## a-In–Ga–Zn–O with cation ratio In:Ga:Zn = 2:3:1, O atom (bonded to 1 In and 2 Ga; to 2 Ga without the defect; 3.26 Å from the defect) at an O vacancy holding one H (charge +1; as H on metal; the missing O was bonded to 1 In, 2 Ga and 1 Zn; nearest metals Ga at 1.8 Å, Zn at 2.2 Å, In at 2.4 Å, Ga at 3.1 Å and Zn at 3.5 Å)
LAK on r2SCAN geometries results
remark: such values missed their lab check; a learned potential made the glass; includes a lasting rearrangement of the glass; the sign means little, as η is near 1
C_Q(¹⁷O): -3.97 MHz

## Si$_{22}$C$_{22}$O$_{33}$H$_{66}$ supercell representing low-k OSG (SiCOH) with one terminal methyl per Si, reaction Si-O + H2S → Si-SH + H-O of one molecule with one Si-O bond, for one 1.64 Å Si–O bond selected for low transition-state energy, attacked Si coordinated by 3 O and 1 C, leaving O by 2 Si, Si–O–Si angle 127°
r2SCAN on r2SCAN+rVV10 geometries results
remark: barely checked against measurements; the glass is a bond-switching model; probably about 0.2 eV too low, to judge by coupled cluster on molecules
TS energy (relative to the isolated molecule and bare glass): 1.60 eV
barrier to reaction from the molecule's energetically most favourable state beside the bond: 1.78 eV

## amorphous InGaO_x (In/Ga = 2/1), hydroxyl's H at interstitial H (charge -1; with two electrons trapped on metals)
HSE06 on r2SCAN geometries results
remark: such values missed their lab check, which had only other elements; a learned potential made the glass; most sites may ionize in a larger cell; some sites aren't minima in HSE06; some sites include a lasting rearrangement of the glass; most sites are probably less stable than at charge +1
size of the quadrupole coupling C_Q of ²H, mean over the 14 sites where its O is bonded to 3 In: 0.237 MHz
average absolute value of C_Q(²H) across the 4 O–H sites whose O has 1 In and 1 Ga bonded neighbors: 0.248 MHz

## amorphous InGaO_x (In/Ga = 1/5), O atom (bonded to 1 In and 3 Ga; to 1 In and 2 Ga without the defect; 3.79 Å from the defect) at an O vacancy with two H 3.9 and 4.1 Å away (charge 0; as two H on metals; the missing O was bonded to 3 Ga; the metals nearest to the vacant site are Ga at 2.1 Å, Ga at 2.1 Å, Ga at 2.8 Å, Ga at 2.9 Å and Ga at 2.9 Å)
r2SCAN results
remark: such values missed their lab check; a learned potential made the glass; includes a lasting rearrangement of the glass
C_Q(¹⁷O): -2.49 MHz
quadrupole asymmetry parameter η: 0.45

## hydrogen-terminated silicon (111) surface (one H per topmost atom) after uptake of 3.5 HCl per square nanometer, recoil ejection of H from the surface, outward normal impulse on the hydrogen atom, bound to 1 surface silicon atom and recessed 0.20 Å from the highest atom, 1.15 nm² simulation cell at 0 K
r2SCAN results
remark: this method missed its lab check on differences between elements' cohesive energies
unrelaxed binding energy of H (cost of removal as a neutral atom, all atoms fixed): 3.83 eV

## gas-phase reaction Zr(N(CH$_{3}$)$_{2}$)4 + OH → Zr(CH$_{3}$NCH$_{2}$)(N(CH$_{3}$)$_{2}$)3 + H$_{2}$O
ωB97X-D3(BJ) results
r(C–H) of the reacting bond in the first reactant: 1.10 angstrom
Mayer bond order of the reacting C-H bond in the first reactant: 0.95
Hirshfeld charge of Zr in the first reactant: 0.67 e
q$_{Hirshfeld}$(C) at the reaction site in the first reactant: -0.07 e

## In_Al near the a-Al$_{2}$O$_{3}$/a-InGaZn$_{4}$O$_{7}$ interface, 5-coordinated site (all O) in amorphous Al$_{2}$O$_{3}$, 0.9 Å away from interface 2
r2SCAN results
remark: one site in one model; shallow levels aren't counted
thermodynamically stable charge state for all Fermi levels in the gap of amorphous InGaZn$_{4}$O$_{7}$: 0.00 e

## OsAl (Pm-3m), Ga migration by the vacancy mechanism, on Os's site, paired with a vacancy of Os
PBEsol on r2SCAN geometries results
remark: not checked against measurements
vacancy–solute binding energy, positive for attraction: 0.28 eV

## Rh(EtCp)(chd) adsorbed on Rh(100), chd: 1,3-cyclohexadiene
detailed balance with unit sticking on r2SCAN+rVV10//rev-vdW-DF2 results
remark: the same calculation in rev-vdW-DF2 missed its lab check on binding energies
log₁₀ of the desorption rate coefficient in s⁻¹ at 200 °C: -7.5
log₁₀ of the desorption rate coefficient in s⁻¹ at 300 °C: -3.1
log₁₀ of the desorption rate coefficient in s⁻¹ at 400 °C: -0.1

## rutile GeO$_{2}$ (P4$_{2}$/mnm), vanadium incorporated on the Ge sublattice, charge -1, S = 1, approximately D2h symmetry
DD-PBE0 on HSE06 geometries results
N↑ − N↓ summed over all Ge atoms: 0.04 electrons
N↑ − N↓ summed over all O atoms: 0.14 electrons
N↑ − N↓ summed over all V atoms: 1.82 electrons

## Ga$_{3}$AlP$_{4}$ (P-43m), Ta incorporated on the Al sublattice, chemically ordered alloy
DD-RSH-CAM results
zero-phonon line energy E$_{ZPL}$ for capture of an electron by the defect with charge +1: 1.36 eV
Franck-Condon shift d$_{FC}$ for capture of an electron by a center of charge +1: 0.12 eV
emission peak energy for radiative electron capture in charge state +1: 1.25 eV
photoluminescence linewidth at 300 K for recombination of a conduction-band electron with the defect in charge state +1: 0.18 eV

## AlCpCl adsorbed on Al-terminated Ni2Al3(10-11)
rev-vdW-DF2 results
adsorbate net charge from Bader charge analysis: -1.92 e
adsorbate-induced work function change, one adsorbate per 1.21 nm²: 0.09 eV
upper end of the adsorbate's harmonic vibrational spectrum: 3078 cm-1

## NiO (100) surface, no adsorbates, reaction NiCl2(PMe3)* + PMe3(g) → NiCl2(PMe3)2* at a top Ni atom (originally bonded to 5 O), A = 1.38 nm² per surface cell
RPBE//r2SCAN+rVV10 results
remark: not checked against measurements
ΔE$_{uptake}$ of the ligand: 0.02 eV

## zinc blende AlP (F-43m), Cr incorporated on the Al sublattice, at the chemical-potential limit giving the lowest formation energy, Δμ(Cr) = -0.07 eV, Δμ(Al) = -0.41 eV (elemental references)
r2SCAN with HSE06 band edges results
remark: not checked against measurements
defect formation energy ΔH$_{D}$,q (q = +1, E$_{F}$ = E$_{V}$): 0.77 eV
defect formation energy ΔH$_{D}$,q (q = 0, E$_{F}$ = E$_{V}$): 1.62 eV
defect formation energy ΔH$_{D}$,q (q = -1, E$_{F}$ = E$_{V}$): 3.28 eV
defect formation energy ΔH$_{D}$,q (q = -2, E$_{F}$ = E$_{V}$): 5.88 eV
formation energy (E$_{F}$ = E$_{g}$/2): 1.62 eV

## gas-phase formation of Ti(CH$_{3}$)Br$_{3}$ and Ga(CH$_{3}$)$_{2}$Br from TiBr$_{4}$ and Ga(CH$_{3}$)$_{3}$ via ligand exchange
transition-state theory with Eckart tunneling on r2SCAN-D4//ωB97X-D3(BJ) results
remark: not checked against measurements
log10(k$_{∞}$/cm³ molecule⁻¹ s⁻¹) at 100 °C: -18.3
log10(k$_{∞}$/cm³ molecule⁻¹ s⁻¹) at 200 °C: -17.6
log10(k$_{∞}$/cm³ molecule⁻¹ s⁻¹) at 300 °C: -17.1
log10(k$_{∞}$/cm³ molecule⁻¹ s⁻¹) at 400 °C: -16.7

## the transition state of the gas-phase protolysis Mo(NH2)Cl4 + NH3 → Mo(NH2)2Cl3 + HCl, doublet path
ωB97X-D3(BJ) results
bond-forming H···Cl distance: 1.37 angstrom
Mayer bond order of the forming H-Cl bond: 0.77

## ScAl$_{7}$N$_{8}$ (Cm), Nb incorporated on the Al sublattice, ordered compound, not a random alloy, Wyckoff site 2a, 4 × N at d$_{avg}$ = 1.91 Å
HSE06 results
remark: a charge may not be stable
lowest value of q among the stable charge states: -2 e

## single niobium atom substituted into the aluminum lattice 2.4 Å beneath the (111) face
RPBE on rescaled rev-vdW-DF2 geometries results
remark: the same calculation in rev-vdW-DF2 missed its lab check on pure metals
reaction energy ΔE for host + Nb(s) → Nb-substituted host + Al(s): -0.77 eV
impurity segregation energy, E(this site) − E(same site type 4.7 Å deep): 0.38 eV

## amorphous Ga-Zn oxide (Ga:Zn = 1:1), O atom (bonded to 1 Ga and 2 Zn; 3.99 Å from the defect) at an O vacancy holding one H (charge +1; as H on metal; the missing O was bonded to 2 Ga and 1 Zn; nearest metals Ga at 1.8 Å, Ga at 1.9 Å, Zn at 2.6 Å, Zn at 2.9 Å and Ga at 3.3 Å)
r2SCAN results
remark: not checked against measurements; a learned potential made the glass; without the cell's charged background, about 0.2 eV higher per unit of positive charge; with the core hole its sign may differ
O 1s XPS binding energy shift (initial-state approximation) referenced to the mean of all O sites in the defect-free film: -0.11 eV
defect-induced initial-state shift in the O 1s binding energy of the same atom: -0.10 eV

## HfZrO$_{4}$ (Pc), pair made of Ga incorporated on the Hf sublattice and Si incorporated on the Hf sublattice, polar orthorhombic phase, Hf and Zr in alternate (001) planes, charge 0, spin 1/2, about C1 symmetry, nucleus: Si with 6 O at 1.74 to 1.91 Å, part of the defect, 1.74 Å from the atom with the most spin
PBEsol on HSE06 geometries results
remark: a lower, rearranged state exists
Voronoi spin population of the atom: -0.009 electrons

## additional Ir atom dissolved in a-SiC:H (42% H), E$_{F}$ at midgap
PBEsol on r2SCAN geometries results
remark: not checked against measurements; the glass is a bond-switching model; no lower charge was tried
thermodynamically stable charge state: -1 e

## CH$_{2}$CCHNH$_{2}$* → CH$_{2}$CCHNH* + H* step on a θ-CuAl$_{2}$(101) slab with mixed Al/Cu termination
optB88-vdW//rev-vdW-DF2 results
remark: not checked against measurements
ΔE$_{r}$ (each adsorbed species calculated separately): -0.40 eV

## a-In–Ga–Zn–O with cation ratio In:Ga:Zn = 2:1:2, O atom (bonded to 2 In and 1 Ga; 2.91 Å from the defect) at interstitial H (charge -1; as a hydroxyl; nearest metals In at 2.6 Å, In at 2.7 Å, Ga at 2.7 Å, In at 2.8 Å and In at 3.0 Å)
r2SCAN results
remark: such values missed their lab check; a learned potential made the glass; it may ionize in a larger cell; metals trap two of the electrons, and in HSE06 such forms are almost never as stable as charge +1; includes a lasting rearrangement of the glass
C_Q(¹⁷O): 4.68 MHz
quadrupole asymmetry parameter η: 0.33

## Co(0001) surface reaction step Al(CH$_{3}$)$_{3}$Cl(s) + CoCl(s) → Al(CH$_{3}$)$_{2}$Cl(s) + Co(CH$_{3}$)Cl(s), with (s) denoting an adsorbed surface species
harmonic transition-state theory on r2SCAN+rVV10//rev-vdW-DF2 results
remark: the same calculation in rev-vdW-DF2 missed its lab check on barriers; a bond is so stretched that an adsorbate may be little more than its pieces; the barrier may be far too high, as the path may not begin at the reactant's lowest pose; only an estimate, as no saddle converged; a reactant or product has no intact minimum
log₁₀(k$_{1}$/s⁻¹), forward step, per site with θ = 1 for each adsorbed reactant, T = 200 °C: 5.9
log₁₀(k$_{1}$/s⁻¹), forward step, per site with θ = 1 for each adsorbed reactant, T = 300 °C: 7.2
log₁₀(k$_{1}$/s⁻¹), forward step, per site with θ = 1 for each adsorbed reactant, T = 400 °C: 8.0